DFT results

crystal  case  method  remark  result
surface reaction CH3C(C)CHC(C)CH3_ads → CH3C(C)CH_ads + CH3CC_ads on Ru(0001) with an O precoverage of 9.8 × 10¹⁴ atoms/cm²  cell cross-section 1.02 nm^2  harmonic transition-state theory on r2SCAN+rVV10//rev-vdW-DF2  the same calculation in rev-vdW-DF2 missed its lab check on clean surfaces' barriers; the barrier may be too high, as the path starts above the reactants' lowest state  log10 kf(200 °C) in s⁻¹ -14.1; log10 kf(300 °C) in s⁻¹ -9.4; log10 kf(400 °C) in s⁻¹ -6.2; log10 of the reverse rate constant in s⁻¹ at 300 °C, per site at unit coverages -1.0
surface reaction CH2CH* + O* ⟶ C2H2* + OH* on the Mo(110) slab  -  harmonic transition-state theory on optB88-vdW//rev-vdW-DF2  the same calculation in rev-vdW-DF2 missed its lab check on barriers; a lower path, on which other bonds change too, may exist  log10 of the forward rate constant in s⁻¹ at 200 °C, per site at unit coverages -0.6; log10 of the forward rate constant in s⁻¹ at 300 °C, per site at unit coverages 1.8; log10 of the forward rate constant in s⁻¹ at 400 °C, per site at unit coverages 3.5; log10 of the reverse rate constant in s⁻¹ at 300 °C, per site at unit coverages 2.3
the reaction cyclo[CH(SiI3)CHCHCHCH]* → (Cp)* + SiI3* on Si-terminated tetragonal MoSi2(112)  -  harmonic transition-state theory on rev-vdW-DF2  this method missed its lab check on barriers  log10 kf(200 °C) in s⁻¹ 2.0; log10 kf(300 °C) in s⁻¹ 4.2; log10 kf(400 °C) in s⁻¹ 5.7; log10 of the reaction probability per gas-surface collision at 300 °C 0.0
surface reaction cyclo[CCCCHCHCH](a) → CCHCHCHCC(a) on the Rh(211) facet  -  harmonic transition-state theory on r2SCAN+rVV10//rev-vdW-DF2  the same calculation in rev-vdW-DF2 missed its lab check on barriers; the barrier may be too low, as DFT didn't follow the whole path; the slab's lower magnetic state isn't used  log10 kf(200 °C) in s⁻¹ 8.1; log10 kf(300 °C) in s⁻¹ 8.9; log10 kf(400 °C) in s⁻¹ 9.5; log10 kb(300 °C) in s⁻¹, backward reaction 2.2
H-elimination step cyclo[CH2CH2CH2CH2CH]* → cyclo[CH2CH2CH2CHCH]* + H* on an Ir(211) slab  -  harmonic transition-state theory on rev-vdW-DF2  this method missed its lab check on barriers  log10 kf(200 °C) in s⁻¹ 13.0; log10 kf(300 °C) in s⁻¹ 13.1; log10 kf(400 °C) in s⁻¹ 13.1; log10 of the reverse rate constant in s⁻¹ at 300 °C, per site at unit coverages 4.8